tetragonal AuBaGa2Si [I4mm, #107]
functional: PET-OMat-S (machine-learned potential)
remark: without LO-TO splitting
highest-frequency Γ mode without LO–TO splitting: 256 cm⁻¹

orthorhombic CuNa2S2Se2Si [Fmm2, #42]
functional: r²SCAN
remark: without LO-TO splitting
highest-frequency Γ mode without LO–TO splitting: 508 cm⁻¹

monoclinic ClIMgO2PbSr [Cm, #8], constrained to the SrPbCdO2ICl lattice
functional: r²SCAN
remark: without LO-TO splitting
highest-frequency Γ mode without LO–TO splitting: 571 cm⁻¹

monoclinic BaBrPtSr [P21/m, #11]
functional: MACE-MPA-0 (machine-learned potential)
remark: without LO-TO splitting
highest-frequency Γ mode without LO–TO splitting: 111 cm⁻¹